DFT results

| Compound | System | Theory | Remark | VBM shift upon doping, with host-core alignment [eV] | Retained spectral weight at the valence band maximum (VBM) [%] | VBM weight on Si [%] | Shift of the conduction band minimum on doping, referenced to the host atomic cores [eV] | Retained spectral weight at the conduction band minimum (CBM) [%] | CBM weight on Si [%] |
|---|---|---|---|---|---|---|---|---|---|
| γ-InSe in space group R3m with Si on 2% of its In sites, N(Si) = 3.4×10²⁰ cm⁻³ | bulk layered crystal, periodic array of neutral dopants, site beside 3 Se and 1 In (in its layer's lower half, along z), at the undoped r2SCAN+rVV10 lattice, site symmetry 3m, no spin-orbit coupling | LAK on r2SCAN+rVV10 geometries | not checked against measurements; another form is close in energy, and other methods may prefer it | -0.033 | 98 | 0.2 | -0.066 | 97 | 1.6 |